Computed values

When tetragonal Ti-Pd compound Ti3Pd2 (space group #139) is calculated with PBEsol+SOC, the theoretical energy gap is 0.0 eV.